Computed values

| formula | symmetry | case | method | remark | work function Φ [eV] |
|---|---|---|---|---|---|
| NiCu2Sn4 | C2/m | (010) surface, 4.1 Å film | HSE12 | - | 4.6 |
| V2MoTe6 | C2/m | 2D sheet, 2L | TASK | - | 4.5 |
| Zr3S5Te | - | Sb substituting for S (site 1 of 2) in a sheet, 1 in 20 | r2SCAN+D3(BJ) | - | 5.9 |
| HfTi2N | Cmmm | (100) slab, 6.8 Å thick layer | DFT-PBEsol | - | 4.1 |
| kotulskite (PdTe) | P63/mmc | (10-10) slab, 10.8 Å thick layer | DFT-HSE06 | - | 4.9 |
| La2PdGe2 | C2/m | (010) slab, 6.6 Å thick layer | rev-vdW-DF2 | - | 3.4 |
| Au8Ge | I4/mmm | (110) slab, 12.3 Å thick layer | HSE03 | - | 4.8 |
| CaMg5Sn6 | - | (010) film, about 14 Å thick ({110} on the underlying tetragonal axes), with Ag for the outermost Mg | DFT-PBEsol | doubtful | 4.3 |